GGA-PBEsol run on H-passivated Si(110) surface with one H bonded to each top-layer Si, band of the antisymmetric C-H stretch of CH3 bonded to Si (6 modes per cell) at the reacting site after the step Si-H* + SiMe3(NMe2) → Si-SiMe3* + HNMe2, 1.3 nm² cell (remark: the product may have lower forms) finished: mean length of the stretching bonds = 1.103 Å
PBEsol on HSE06 geometries run on InGaZnO4 [P2/m, monoclinic], vacancy–Sn complex (V_Zn–Sn_Ga), Ga and Zn ordered in rows, charge 0, spin 1/2, about C1 symmetry, nucleus: In with 6 O at 2.13 to 2.22 Å, 2.22 Å from the atom with the most spin, the lower in isotropic coupling's size of 2 such (remark: this charge is never the stable one) finished: quadrupole coupling eQVzz/h of ¹¹⁵In = 186 MHz, net spin on the atom (in its Voronoi cell) = -0.003 electrons
HSE06 on r²SCAN geometries run on a-GaZnO (Ga:Zn = 1:1), O atom (bonded to 3 Ga; 3.78 Å from the defect) at an O vacancy holding one H (charge -1; as H on metal; the missing O was bonded to 2 Ga and 1 Zn; nearest metals Ga at 1.9 Å, Zn at 1.9 Å, Ga at 2.4 Å, Zn at 3.2 Å and Ga at 3.3 Å) (remark: such values missed their lab check; a learned potential made the glass; metals trap two of the electrons, and in HSE06 such forms are almost never as stable as charge +1) finished: quadrupole coupling C_Q of ¹⁷O = 6.23 MHz
r²SCAN run on amorphous In-Ga oxide (In:Ga = 1:1), In atom (with a share of the trapped electrons; neighbours O at 2.13, 2.14, 2.16, 2.31 and 2.61 Å; nearest metal In at 2.96 Å; 3.09 Å from the defect) at interstitial H (charge -1; as a hydroxyl; nearest metals In at 2.4 Å, In at 2.5 Å, Ga at 2.8 Å, In at 2.9 Å and In at 3.0 Å) (remark: not checked against measurements; a learned potential made the glass; it may ionize in a larger cell; metals trap two of the electrons, and in HSE06 such forms are almost never as stable as charge +1; includes a lasting rearrangement of the glass; without the cell's charged background, about 0.2 eV higher per unit of positive charge; with the core hole its sign may differ) finished: initial-state In 1s binding-energy shift (relative to its element's mean in the defect-free film) = -0.06 eV, initial-state In 1s binding-energy shift (relative to the same atom without the defect) = 0.27 eV
ωB97M-V//ωB97X-D3(BJ) run on PHF⁺ + H + 2e⁻ channel in electron ionization of gaseous PH2F (remark: not checked against measurements) finished: thermochemical threshold energy at 0 K = 12.56 eV
transition-state theory on rev-vdW-DF2//r²SCAN+rVV10 run on bare Mo(110) slab, benzaldehyde adsorbed, 1.12 nm² cell (remark: this method missed its lab check on desorption) finished: Arrhenius activation energy of molecular desorption (250 °C) = 4.26 eV, log10 of the rate constant of molecular desorption in s⁻¹ (150 °C) = -31.1, log10 of the rate constant of molecular desorption in s⁻¹ (250 °C) = -21.3, log10 of the rate constant of molecular desorption in s⁻¹ (350 °C) = -14.8, log10 of the rate constant of molecular desorption in s⁻¹ (450 °C) = -10.0
PBE0-D3(BJ)/SMD//B3LYP-D4 with no outer waters run on aqueous-phase ligand substitution step [Zn(C3H4N2)(H2O)5]²⁺ + C3H4N2 ⇄ [Zn(C3H4N2)2(H2O)4]²⁺ + H2O, ligand, in any protonation state: imidazole (remark: the same calculation in ωB97M-V/SMD missed its lab check; the method's mean absolute error on like measurements is 8.8 log units) finished: log10 of the binding constant at 25 °C = 3.3
RPBE//rev-vdW-DF2 run on surface reaction Mo(NH3)F5(ads) → Mo(NH2)F5(ads) + H(ads) on the Mo/N-terminated (001) plane of β-Mo2N (remark: this method puts whole depositions too far uphill) finished: reaction energy (each species adsorbed separately) = -0.16 eV
RPBE//rev-vdW-DF2 run on the reaction AlClF* → AlF* + Cl* on Al/Co-terminated CoAl(110) (remark: this method puts whole depositions too far uphill) finished: reaction energy (each species adsorbed separately) = -0.18 eV
LDA run on wurtzite GaN with Sc on 16.7% of the cation sites, (0001) film at +2% biaxial strain, one quasi-random Ga40Sc8N48 cell, single domain (remark: not checked against measurements) finished: elastic constant C11 = 295 GPa, elastic constant C12 = 121 GPa, elastic constant C13 = 110 GPa, elastic constant C33 = 268 GPa, elastic constant C44 = 89 GPa
RPBE on rescaled r²SCAN geometries run on Ir [Fm-3m, cubic], unsupported 0.68-nm-thick nanosheet with (110) faces, made, 5 atomic layers, with 9.5 O atoms/nm² adsorbed in an ordered layer on the top face, 300 K, current along [1-10] (remark: not checked against measurements; for the clean film: functionals differ widely on its moments) finished: ratio to the clean film's ballistic conductance (along the same crystal direction) = 0.711
HSE06 run on beta-Si3N4, substitutional Sb on the Si site, charge 0, spin 1/2, about Cs symmetry, nucleus: Si with 4 N at 1.70 to 1.73 Å, 3.23 Å from the atom with the most spin (remark: this charge is never the stable one) finished: net spin on the atom (in its Voronoi cell) = 0.006 electrons, net s spin on the atom (in its PAW sphere) = 0.001 electrons, net p spin on the atom (in its PAW sphere) = 0.002 electrons, net d spin on the atom (in its PAW sphere) = 0.002 electrons
rev-vdW-DF2//r²SCAN+rVV10 run on (001)-oriented CuCl2 surface, reaction Cu* + Cl* + H2(g) → CuH* + HCl(g) at a top Cu atom (originally bonded to 4 Cl), 1.67 nm² cell (remark: not checked against measurements; a lower magnetic state may exist; a state may be metastable; its electronic state is in doubt) finished: reaction energy of the ligand's uptake = 0.53 eV
DD-PBE0 on HSE06 geometries run on monoclinic HfO2 [P21/c, monoclinic], Fe interstitial defect, charge +1, spin 3/2, about Ci symmetry, nucleus: O with 4 Hf at 2.17 to 2.27 Å, 2.61 Å from the atom with the most spin, mean of 2 alike finished: isotropic ¹⁷O hyperfine coupling a = -5.86 MHz, axial ¹⁷O hyperfine coupling b (A∥ = a + 2b) = -1.52 MHz, quadrupole coupling eQVzz/h of ¹⁷O = 1.11 MHz, net spin on the atom (in its Voronoi cell) = 0.019 electrons
GGA-PBEsol run on GaN [P63mc, hexagonal], ordered alloy formed by replacing 1 out of every 8 Ga atoms with Al, wurtzite structure, neutral Ga7AlN8 cell of symmetry P3m1, in shear on (10-10) along [-12-10], other stresses relaxed finished: true shear stress (at 1.4% shear strain) = 1.52 GPa, true shear stress (at 3.5% shear strain) = 3.79 GPa, true shear stress (at 7% shear strain) = 7.43 GPa, true shear stress (at 10.5% shear strain) = 10.8 GPa, true shear stress (at 14% shear strain) = 13.7 GPa, true shear stress (at 17.5% shear strain) = 16.1 GPa
r²SCAN+rVV10 run on perovskite cell of 8 SrTiO3 units with 1 of its titanium atoms replaced by silicon, stress-free, space group R-3 (remark: not checked against measurements) finished: largest displacement of O from its ideal site = 0.11 Å